an O vacancy holding one H in amorphous In-Sn oxide (In:Sn = 5:1), mean over sites by HISS (remark: a learned potential made the glass; not checked against measurements; in r2SCAN it would probably ionise first at some sites) → lowest single-hop barrier (charge +1, from H on metal to a hydroxyl) 1.37 eV
GaInAs2, As primary knock-on atom (PKA), CuAu-ordered zinc blende structure, bonded to 2 Ga and 2 In, 144-atom cell at 0 K, kicked along [0.53 -1 -0.79], 57° from pointing at a bonded neighbour, on a line that passes 1.5 Å from the In atom 4.7 Å ahead, one trajectory after a recoil of 11.9 eV by r²SCAN molecular dynamics → time of the highest potential energy 158.4 fs, distance of the struck atom from its site (at the highest potential energy) 4.54 Å, closest As-As approach in the cell 2.14 Å, closest As-Ga approach in the cell 2.25 Å, closest As-In approach in the cell 2.28 Å, closest Ga-Ga approach in the cell 3.54 Å
CH3Cl* → CH3* + Cl* on the Al-terminated Ni2Al3(10-11) surface by optB88-vdW//rev-vdW-DF2 (remark: not checked against measurements) → reaction energy (each species adsorbed separately) -2.72 eV
the reactant complex of the gas-phase ligand exchange Al(C2H5)3 + SiCl(CH3)3 → Al(C2H5)2Cl + Si(CH2CH3)(CH3)3, singlet by ωB97X-D3(BJ) → entropy at 298 K and 1 bar relative to the separated reactants -174.5 J/(mol K), total Hirshfeld charge on the first reactant's atoms -0.26 e